First-principles data

dissociative electron ionisation of an isolated TaO₂Cl molecule giving neutral TaO₂, Cl⁺ and 2 outgoing electrons; B2GP-PLYP-D3(BJ)//ωB97X-D3(BJ) (remark: not checked against measurements); thermodynamic threshold (T = 0 K): 17.44 eV
the gas-phase ion-pair formation e⁻ + GaMe3(NH3) → GaMe2(NH3)⁺ + CH3⁻ + e⁻; r²SCAN-D4//ωB97X-D3(BJ) (remark: not checked against measurements); thermodynamic threshold (T = 0 K): 8.19 eV
gas-phase DEA reaction SnH₂Br₂ + e⁻ → SnH₂Br + Br⁻; r²SCAN-D4//ωB97X-D3(BJ) (remark: not checked against measurements); thermodynamic threshold (T = 0 K): -0.04 eV
gas-phase DEA reaction MnO₂ + e⁻ → MnO + O⁻; PBE0-D3(BJ)//ωB97X-D3(BJ) (remark: not checked against measurements); thermodynamic threshold (T = 0 K): 2.48 eV
the gas-phase dissociative electron attachment e⁻ + RuCpCl → RuCl + Cp⁻; B2GP-PLYP-D3(BJ)//ωB97X-D3(BJ) (remark: not checked against measurements); thermodynamic threshold (T = 0 K): 2.93 eV
gas-phase dissociative electron attachment e⁻ + 4-MeOC6H4NH2 → C6H6N (SMILES Nc1cc[c]cc1) + OCH3⁻, parent molecule: 4-methoxyaniline; ωB97M-V//ωB97X-D3(BJ) (remark: not checked against measurements); thermodynamic threshold (T = 0 K): 2.84 eV
gas-phase dissociative electron attachment e⁻ + Ru(NMe2)2 → Ru(NMe2) + NMe2⁻; B2GP-PLYP-D3(BJ)//ωB97X-D3(BJ) (remark: not checked against measurements); thermodynamic threshold (T = 0 K): 2.56 eV
gas-phase EI fragmentation pathway RuCl₂(OH) + e⁻ → [RuCl₂]⁺ + OH + 2e⁻; ωB97M-V//ωB97X-D3(BJ) (remark: not checked against measurements; a ground state's spin is unsure); thermodynamic threshold (T = 0 K): 12.18 eV
dissociative electron ionisation of an isolated GeHI₃ molecule giving neutral GeI₃, H⁺ and 2 outgoing electrons; PBE0-D3(BJ)//ωB97X-D3(BJ) (remark: not checked against measurements); thermodynamic threshold (T = 0 K): 16.44 eV
the gas-phase dissociative ionization e⁻ + AlMe(NCO) → AlMe + NCO⁺ + 2 e⁻; ωB97M-V//ωB97X-D3(BJ) (remark: not checked against measurements); thermodynamic threshold (T = 0 K): 15.28 eV
the gas-phase dissociative electron attachment e⁻ + TaO(NH2)3 → TaO(NH2)2⁻ + NH2; B2GP-PLYP-D3(BJ)//ωB97X-D3(BJ) (remark: not checked against measurements); thermodynamic threshold (T = 0 K): 3.66 eV
gas-phase dissociative electron attachment e⁻ + Si(OMe)2 → Si(OMe) + OCH3⁻; B2GP-PLYP-D3(BJ)//ωB97X-D3(BJ) (remark: not checked against measurements); thermodynamic threshold (T = 0 K): 3.27 eV
gas-phase dissociative ionization e⁻ + ZnMe(GeH3) → ZnMe⁺ + GeH3 + 2 e⁻; PBE0-D3(BJ)//ωB97X-D3(BJ) (remark: not checked against measurements); thermodynamic threshold (T = 0 K): 10.16 eV
gas-phase dissociative ionization e⁻ + FeMe → Fe + CH3⁺ + 2 e⁻; r²SCAN-D4//ωB97X-D3(BJ) (remark: not checked against measurements); thermodynamic threshold (T = 0 K): 12.26 eV
gas-phase dissociative electron attachment e⁻ + GeH3(SiMe3) → GeH2(SiMe3) + H⁻; B2GP-PLYP-D3(BJ)//ωB97X-D3(BJ) (remark: not checked against measurements); thermodynamic threshold (T = 0 K): 2.86 eV
gas-phase dissociative electron attachment e⁻ + CF3C≡CH → CF3CC + H⁻, parent molecule: 3,3,3-trifluoropropyne; B2GP-PLYP-D3(BJ)//ωB97X-D3(BJ) (remark: not checked against measurements); thermodynamic threshold (T = 0 K): 5.31 eV
gas-phase DEA reaction VO₂ + e⁻ → VO + O⁻; PBE0-D3(BJ)//ωB97X-D3(BJ) (remark: not checked against measurements); thermodynamic threshold (T = 0 K): 3.80 eV
gas-phase dissociative electron attachment e⁻ + HfCp2(OH) → HfCp2 + OH⁻; ωB97M-V//ωB97X-D3(BJ) (remark: not checked against measurements; a ground state's spin is unsure); thermodynamic threshold (T = 0 K): 3.86 eV
gas-phase ion-pair formation e⁻ + InF3(NCMe) → InF2(NCMe)⁺ + F⁻ + e⁻, NCMe: acetonitrile; PBE0-D3(BJ)//ωB97X-D3(BJ) (remark: not checked against measurements); thermodynamic threshold (T = 0 K): 8.52 eV
the gas-phase dissociative ionization e⁻ + PH2(OMe) → PH2⁺ + OCH3 + 2 e⁻; r²SCAN-D4//ωB97X-D3(BJ) (remark: not checked against measurements); thermodynamic threshold (T = 0 K): 13.21 eV
gas-phase dissociative ionization e⁻ + MnCp → Mn⁺ + Cp + 2 e⁻; ωB97M-V//ωB97X-D3(BJ) (remark: not checked against measurements); thermodynamic threshold (T = 0 K): 9.75 eV
dissociative electron ionisation of an isolated WH₂Cl₃ molecule giving neutral WH₂Cl₂, Cl⁺ and 2 outgoing electrons; ωB97M-V//ωB97X-D3(BJ) (remark: not checked against measurements; a structure keeps a stray imaginary mode); thermodynamic threshold (T = 0 K): 16.47 eV
the gas-phase dissociative electron attachment e⁻ + SnF(NH2)2 → Sn(NH2)2 + F⁻; B2GP-PLYP-D3(BJ)//ωB97X-D3(BJ) (remark: not checked against measurements); thermodynamic threshold (T = 0 K): -0.30 eV
the gas-phase dissociative electron attachment e⁻ + TiCl(OMe)2 → TiCl(OMe)⁻ + OCH3; PBE0-D3(BJ)//ωB97X-D3(BJ) (remark: not checked against measurements); thermodynamic threshold (T = 0 K): 3.73 eV